1. InSCl in P21/c: r2SCAN+rVV10 hole mass (at 4° from a) 1.1 m_e, hole mass (along b) 8.8 m_e, hole mass (at 4° from the normal to the ab plane) 9.1 m_e
2. CaMnRhSi2 in I-4m2: r²SCAN interband ε2 (0.5 eV) 38, interband ε2 (0.75 eV) 32, interband ε2 (1 eV) 20, interband ε2 (1.25 eV) 19, interband ε2 (1.5 eV) 19, interband ε2 (2 eV) 17